Computed values

## hexagonal Sr3Ca3RhPd2 (space group No. 189)
BEEF-vdW results
volume: 30 Å^3/atom

## VOsIrZn (space group P4/nmm)
r²SCAN results
ΔEf: -0.4 eV/atom